Computed values

With PET-MAD-S 1.6+D3(BJ) (machine-learned potential), we obtain for monoclinic SbGaCl₆ in C2, No. 5 a formation energy of -1.2 eV/atom. With PBEsol+D3, we obtain for monoclinic Ca₄Cd₂As₂BiSb in Cm, No. 8 a hole mass (harmonic mean over directions) of 0.249 m_e. With r2SCAN+D3(BJ), we obtain for nevskite (BiSe) in P-3m1 a formation energy of -0.4 eV/atom. Experimentally, it has a formation enthalpy of -48.1 kJ/mol, or -0.249 eV/atom (298.15 K, direct synthesis calorimetry). Calculations on monoclinic Zn₄CdMgO₆ in Cm, No. 8 with MACE-MPA-0 (machine-learned potential) yield a bulk modulus of 116 GPa.